Simulation summary

Hf2VS3Te3 (space group Cm) | rev-vdW-DF2 (remark: doubtful) | volume 24.0 Å^3/atom